DFT results

Q: What does r2SCAN give for CsIO<sub>3</sub> [R3m, No. 160] (-1.6% biaxial strain in the (0001) plane) (remark: doubtful: two programs disagree under PBEsol)?
A: The mean electron effective mass is 0.58 electron masses.

Q: What does LDA give for orthorhombic ZnSiN2 [Pna21] (+5.4% shear strain between [100] and [010])?
A: The calculated smallest direct gap is 3.562 eV.